{"formula": "TaNbO5", "sg": "P1", "xc": "r²SCAN+D3(BJ)-ATM", "remark": "doubtful: it includes the strain energy of another functional's geometry", "mixing enthalpy with respect to Cm Ta2O5 and Cm Nb2O5 [meV per atom]": 5.134}
{"formula": "Nb5TaO15", "sg": "No. 1", "xc": "r²SCAN+D3(BJ)-ATM", "remark": "doubtful: it includes the strain energy of another functional's geometry", "mixing enthalpy with respect to Cm Ta2O5 and Cm Nb2O5 [meV per atom]": -2.079}